TaN [P-6m2], argon interstitial defect, Ar on the N site with that N pushed off-site, p(Ar) = 1 bar, provided no compound forms | r²SCAN+rVV10 on rescaled r²SCAN geometries (remark: not checked against measurements; the small cell strains the interstitial, raising its energy; a lower, broken-up form of the interstitial isn't counted) | common logarithm of the equilibrium Ar-to-host atom ratio in solid solution at 100 °C -236.9 | common logarithm of the equilibrium Ar-to-host atom ratio in solid solution at 400 °C -134.4 | common logarithm of the equilibrium Ar-to-host atom ratio in solid solution at 800 °C -86.9